First-principles data

CsCuSe (space group P63/mmc) by PBEsol → bulk modulus B0 39 GPa
Nb4ZnC2As (space group P-6m2) by MACE-MPA-0 (machine-learned potential) → formation energy -0.51 eV/atom
InGa3S4 (space group R3m) by HSE06+D3 → calculated Eg^dir 2.271 eV
Pd3CoPtNi7 (space group Pmm2) by EAM (force field) → min. optical phonon freq. at Γ (imag. as negative) 76.78 cm-1
Mn3Co2PtNi2 (space group Fmm2) by PBEsol (remark: doubtful) → average volume per atom 11.5 Å³/atom
MnZr3O8 (space group R-3m), lattice parameters set to MnRh3O8 values by HSE06 → onset of the high-absorption region (α ≥ 10/μm) 4.585 eV, reflectance at 589 nm 15.11 %, n(589 nm) 2.272, imaginary refractive index (589 nm) 0.000, n(193 nm) 2.732, imaginary refractive index (193 nm) 0.939
SrRuFeP2 (space group I-4m2) by PET-OMat-S (machine-learned potential) → average volume per atom 17.7 Å³/atom
Sc3Ni2Ag (space group P4/mmm) by r2SCAN → average volume per atom 17.0 Å³/atom